First-principles data

## Ag (Fm-3m, No. 225), γ-line for a rigid shift of 1/6[11-2] on the (111) plane
LDA on r2SCAN geometries results
remark: not checked against measurements
unstable stacking energy, atoms relaxed only perpendicular to the fault plane: 131 mJ/m²
generalised stacking fault energy at complete slip, with relaxation restricted to the normal direction: 29.3 mJ/m²